Calculated properties

crystal	space group	functional	result
Pbcm TlF(001) on P63/mmc MoTe2(0001)	-	r²SCAN+rVV10	work of separation 0.317 J/m²; shortest distance across 3.56 Å; interface dipole -0.0209 eV
MgB4(101)/TiO2(100) [P42/mnm]	-	r²SCAN+rVV10 with HSE06 band edges	valence offset (film less substrate) 3.03 eV; conduction offset (film less substrate) 0.332 eV
AuSn(0001) deposited on AgCuS(001)	-	r²SCAN+rVV10	shortest distance across 2.51 Å; interface dipole -0.904 eV
In2GeSe	I-42d	an estimate of the branch point (r²SCAN+rVV10)	height of the branch point above the valence-band top 0.34 eV